Computed values

c-diindium trioxide, Ti_In–V_In complex, at In sites with 6 O neighbors (average 2.18 Å) and 6 O neighbors (average 2.19 Å), spin moment 1 μB in the -1 charge state and 0 μB in the -2 charge state, with the -1 charge state in a metastable structure by HSE06 hybrid DFT (remark: one charge is never the lowest (negative U); such energies were too low in their lab check) -> vertical photoionization energy (electron release from charge -2) 2.06 eV
monoclinic zirconium(IV) oxide, point defect Pd_Zr, μ_tot(q = -3) = 1 μB, μ_tot(q = -4) = 0 μB by r2SCAN meta-GGA (remark: it has rearranged away from the named sites; a lower electronic state was found; such energies were too low in their lab check) -> vertical photoionization energy (electron release from charge -4) 2.20 eV
monoclinic HfO2 (P21/c), In on Hf's site next to Lu on Hf's site, net spin 1 μB at charge -1 and 0 μB at charge -2, in a metastable form at charge -1 by r2SCAN meta-GGA (remark: one charge is never the lowest (negative U); the pair isn't bound at some charges; depends on the cell's size; the host also self-traps holes; such energies were too low in their lab check) -> vertical photoionization energy (hole release from charge -1) 0.60 eV
anatase titanium(IV) oxide, point defect Sc_Ti, μ_tot(q = 0) = 1 μB, μ_tot(q = -1) = 0 μB by r2SCAN meta-GGA (remark: the same atoms are lower as another defect; the host also self-traps holes; such energies were too low in their lab check) -> vertical photoionization energy (hole release from charge 0) 1.25 eV
beta-Ga2O3 (C2/m), Al on Ga's site next to a vacancy of O, on the Ga site with 6 O neighbours at a mean 2.00 Å and the O site with 4 Ga neighbours at a mean 2.01 Å, net spin 0 μB at charge +2 and 1 μB at charge +1, in a metastable form at charge +1 by r2SCAN meta-GGA (remark: one charge is never the lowest (negative U); it has rearranged away from the named sites; the pair isn't bound at some charges; such energies were too low in their lab check) -> vertical photoionization energy (electron release from charge +1) 0.96 eV
gallium mononitride (GaN), F_N–Sc_Ga complex, μ_tot(q = +1) = 1 μB, μ_tot(q = 0) = 0 μB by DD-r²SCAN (remark: one charge is never the lowest (negative U); it has rearranged away from the named sites; such values missed their lab check) -> vertical photoionization energy (electron release from charge 0) 2.23 eV, vertical emission energy if radiative (hole capture at charge 0) 1.46 eV, vertical photoionization energy (hole release from charge +1) 3.68 eV
4H-carborundum, C_Si–P_Si complex, Si_k–Si_k site pair, M(q = 0) = 1 μ_B, M(q = -1) = 0 μ_B by HISS (remark: one charge is never the lowest (negative U); such values missed their lab check) -> vertical photoionization energy (electron release from charge -1) 1.26 eV, vertical emission energy if radiative (hole capture at charge -1) 2.42 eV
alpha-quartz GeO2 (P3121), F on O's site, net spin 1 μB at charge 0 and 0 μB at charge -1, in a metastable form at charge 0 by r2SCAN meta-GGA (remark: one charge is never the lowest (negative U); it has rearranged away from the named sites; such energies were too low in their lab check) -> vertical photoionization energy (electron release from charge -1) 3.38 eV, vertical emission energy if radiative (hole capture at charge -1) 0.84 eV
HfZrO4 (Pc), S on O's site, on the O site with 2 Hf + 2 Zr neighbours at a mean 2.19 Å, net spin 0 μB at charge +6 and 1 μB at charge +5 by r2SCAN meta-GGA (remark: it has rearranged away from the named sites; one charge is never the lowest (negative U); an unsure charge correction; a lower structure may be missing; the host also self-traps holes; such energies were too low in their lab check) -> vertical photoionization energy (hole release from charge +6) 3.59 eV
zinc-blende InP (F-43m), Pd on In's site, net spin 2 μB at charge -1 and 1 μB at charge -2 by DD-r²SCAN (remark: the spin is unsure; such values missed their lab check) -> vertical photoionization energy (electron release from charge -2) 0.35 eV, vertical emission energy if radiative (hole capture at charge -2) 1.13 eV, vertical photoionization energy (hole release from charge -1) 1.46 eV
beta-trisilicon tetranitride (P63/m, no. 176), B_Si–O_N complex, at the N site with 3 Si neighbors (average distance 1.74 Å), spin moment 1 μB in the -1 charge state and 0 μB in the -2 charge state, with the -2 charge state in a metastable structure by HSE06 hybrid DFT (remark: one charge is never the lowest (negative U); the pair isn't bound at some charges; such energies were too low in their lab check) -> vertical photoionization energy (electron release from charge -2) 2.38 eV, vertical emission energy if radiative (hole capture at charge -2) 3.39 eV
BN (F-43m), interstitial B, net spin 0 μB at charge +3 and 1 μB at charge +2 by HISS (remark: one charge is never the lowest (negative U); such values missed their lab check) -> vertical photoionization energy (electron release from charge +2) 5.40 eV, vertical emission energy if radiative (hole capture at charge +2) 1.26 eV